Relaxed structures from a DFT study of Zn on Cu's site next to a vacancy of O in Cu2O (Pn-3m)

They can include metastable forms, forms that only their symmetry keeps from distorting, and reference structures, such as a clean host or a free molecule. Many lattices were held, and may come from another functional. Learned potentials proposed many of the starting structures, and made any amorphous part.

A supercell with the defect (79 Cu, 39 O and 1 Zn atoms, charge -1), relaxed in r2SCAN:
119
Lattice="-8.494 4.247 8.494 8.494 -8.494 4.247 8.494 4.247 8.494" pbc="T T T"
Cu 2.027 -0.048 2.048
O 3.079 -1.173 3.072
Cu 4.135 -0.101 4.129
Cu 6.417 -6.395 4.193
Cu 4.245 -4.274 4.179
Cu 2.062 -2.196 4.216
Cu -0.013 -0.01 4.22
O 5.173 0.953 5.191
O 5.292 -3.208 5.261
O 1.054 1.049 5.287
O -3.175 1.074 5.309
Cu 8.487 -6.417 6.341
Cu 4.263 -2.111 6.334
Cu 6.368 -4.247 6.35
Cu 8.483 -2.145 6.388
Cu -2.144 -0.012 6.389
Cu 2.146 0.018 6.359
Cu 6.361 0.09 6.362
Cu -4.26 2.139 6.36
Cu 0.018 2.128 6.365
Cu 4.304 2.115 6.366
O 7.454 -5.307 7.409
O 7.377 -1.088 7.405
O 3.284 -0.978 7.417
O -5.327 3.207 7.424
O -1.034 3.212 7.425
O 3.192 3.161 7.433
O -1.107 -1.088 7.471
Cu 6.407 2.112 8.138
Cu 2.193 -2.062 8.426
Cu 8.402 0.069 8.42
Cu 4.321 4.204 8.447
Cu 6.382 -6.362 8.479
Cu 10.627 -6.369 8.488
Cu 4.228 -4.254 8.49
Cu 8.497 -4.226 8.487
Cu 6.349 -2.156 8.491
Cu 10.61 -2.11 8.477
Cu -0.023 -0.005 8.506
Cu 4.33 0.101 8.5
Cu -2.105 2.121 8.455
Cu 2.117 2.117 8.503
Cu -4.249 4.243 8.508
O 1.123 -3.123 9.471
O -3.17 1.026 9.486
O 9.534 1.041 9.515
O 5.41 1.201 9.526
O 5.265 -3.181 9.577
O 9.572 -3.175 9.568
O 1.041 1.066 9.571
Cu 10.62 -0.045 10.539
Cu -4.283 2.049 10.539
Cu 2.12 -4.216 10.586
Cu 6.364 -4.231 10.623
Cu 10.641 -4.249 10.619
Cu 12.836 -2.217 10.629
Cu 0.025 -2.12 10.593
Cu 4.219 -2.1 10.647
Cu 8.481 -2.126 10.623
Cu -2.098 0.015 10.594
Cu 2.124 0.014 10.637
Cu 6.376 0.063 10.602
Cu 8.471 2.084 10.593
Cu 4.287 2.175 10.606
Cu 6.349 4.238 10.601
Cu 2.12 4.276 10.625
Cu 0.021 2.154 10.668
Cu -2.094 4.256 10.665
O 11.707 -1.108 11.585
O 7.421 3.169 11.645
O 3.155 -1.056 11.736
O 7.383 -1.067 11.663
O -1.023 -1.022 11.666
O 3.182 3.199 11.675
O -0.998 3.248 11.756
Cu 8.512 -4.216 12.748
Cu 10.637 -2.116 12.703
Cu 0.019 0.049 12.745
Cu 8.447 -0.022 12.75
Cu -2.102 2.127 12.734
Cu 6.373 2.113 12.736
Cu 4.248 4.26 12.74
Cu 2.078 -2.16 12.771
Cu 6.344 -2.134 12.755
Cu 4.248 0.006 12.774
Cu 2.137 2.139 12.759
Cu -0.017 4.379 12.849
Cu -2.137 6.355 12.835
O 0.927 -3.295 13.696
O 5.306 -3.204 13.843
O 13.817 -3.177 13.767
O 9.569 -3.138 13.808
O 9.513 1.027 13.831
O 1.102 1.065 13.84
O 5.336 1.055 13.835
O 0.962 5.508 13.948
Cu 12.734 -2.143 14.837
Cu 4.233 2.13 14.849
Cu 4.249 -2.126 14.911
Cu 8.499 -2.105 14.901
Cu 2.174 0.017 14.915
Cu 6.377 -0.016 14.917
Cu 10.61 -0.029 14.871
Cu 8.458 2.105 14.895
Cu 2.051 4.349 14.88
Cu -0.378 6.403 15.031
O 11.676 -1.102 15.927
O 3.128 3.207 15.859
O 7.426 -1.081 15.996
O 3.245 -1.02 16
Cu 4.231 4.233 16.923
Cu 2.068 6.378 16.936
Cu 8.507 0.01 17.009
Cu 10.571 -2.063 17.058
Cu 4.361 -0.036 17.105
Cu 6.425 2.04 17.083
O 5.496 0.918 18.211
Cu 6.461 -0.38 19.28
Zn 8.352 -0.01 20.78
